Computed values

HSE06 gives SiGeC2 [No. 31] a hole conductivity effective mass (directional harmonic mean) of 0.595 mₑ and an enthalpy of mixing ΔH_mix from the P42/mnm end members SiC and GeC of 17.66 meV/atom.

PBEsol gives MgZnSi2Sb2As2 [C2] an E_f of -0.07 eV atom⁻¹.

r²SCAN predicts that Co8MoNbTa2 [No. 156] has a density of states within about 0.4 eV of the Fermi energy of 1.184 states/eV per atom, a spin polarization around the Fermi energy of -20.93 % and a largest atomic spin magnetic moment of 1.689 μB.

LDA predicts that Au4Ti(100) surface [No. 87] (12.9 Å thick) has a density of states within about 0.2 eV of the Fermi energy of 0.550 states/eV per atom.

LDA predicts that a (11-20)-oriented film of Cu2MgSe2 (film thickness ~8 Å, plane indexed on the ordered lattice) has an ionization potential (IP) of 5.05 eV.

r²SCAN gives Ge_Si (site 1 of 4) in SnSi4C5 [No. 8] (1/12 substitution) an energy of substitution of 1.34 eV.

PBEsol gives V_Rb (q = 0) in vacancy-ordered double perovskite ZrRb2Cl6 [No. 225] (36-atom host supercell) a largest atomic spin magnetic moment of 0.039 μB.

PBEsol gives Cu_Pt (q = 0) in AlCu2Pt [No. 123] (32-atom cell, chemical potentials of the pure elements) an energy of formation of 1.33 eV.

PBEsol predicts that AgCoHf4(110) surface [No. 123] (6.7 Å thick) has a mean nearest-neighbour distance of 2.736 Å, a film thickness measured between the outermost atomic centers of 4.325 Å and a shortest nearest-neighbor distance of 2.559 Å.

HSE06 gives VTi3C3(001) surface [No. 63] (10.8 Å thick) a density of states within about 0.2 eV of the Fermi energy of 0.360 states/eV per atom.

optB88-vdW gives Ru4Nb3Ta [No. 139] a density of states within about 0.4 eV of the Fermi energy of 1.124 states/eV per atom.

MS1 predicts that TiZrTe4 [No. 10] has a density of states within about 0.4 eV of the Fermi energy of 0.373 states/eV per atom.

PBEsol+DMFT gives Al2Co5Ir [No. 38] a largest screened d-shell local moment in the paramagnetic phase of 0.690 μB and a maximum equal-time d-shell moment of 1.559 μB.

r2SCAN+D3(BJ) predicts that a free-standing 2D crystal of MoSeTe [No. 186] (2-layer) (remark: doubtful) has a conduction band minimum below the vacuum level of 3.54 eV.

PBEsol+D3(BJ) predicts that TlCs2Sb(010) surface [No. 44] (9.4 Å thick) has an ionization potential (IP) of 2.10 eV.

MACE-MPA-0+D3(BJ) (machine-learned potential) gives As_Sb in PtFeTi2Sb2 [No. 43] (1/8 substitution) an energy of substitution of 0.03 eV.

r²SCAN predicts that a (110)-oriented film of RuTaZr (thickness ~11 Å, Co replacing the outermost Ru atoms) has an E_vac − EF of 3.91 eV.

Experimentally, AlSb (zincblende, F-43m) has a work function of 4.86 eV. HSE06 predicts that AlSb(010) surface [No. 8] (6.4 Å thick) has an E_vac − EF of 4.05 eV.

PBEsol predicts that Na substituting for Ti in Ti2C [I41/amd] (1 in 16) has a lattice constant a of 6.083 Å, a lattice parameter c of 8.594 Å, an average nearest-neighbor distance at the 3-coordinate dopant site of 2.391 Å and a relative change in mean atomic volume of 1.798 %.

HSE06 gives a neutral Sc vacancy in MgSc2RuC [P4/mmm] (30-atom cell, from the pure elements) (remark: doubtful: it includes the strain energy of another functional's geometry) an energy of formation of 3.25 eV.

optB88-vdW predicts that V_S (q = 0) (site 1 of 3) in Hg2Cd4S5Te [No. 21] (24-atom cell, chemical potentials of the pure elements) (remark: doubtful: it includes the strain energy of another functional's geometry) has an energy of formation of 1.99 eV.

r²SCAN gives GaInNAs(110) surface [No. 26] (13.2 Å thick) a conduction band minimum below the vacuum level of 4.61 eV.

SevenNet-l3i5 (machine-learned potential) gives Al_Ge (4-fold site) in IrCeGe3 [No. 107] (1/15 substitution) an energy of substitution of -0.47 eV.

r²SCAN gives YPt6Ga [P4/mmm] a lattice constant a of 4.036 Å and a lattice parameter c of 7.897 Å.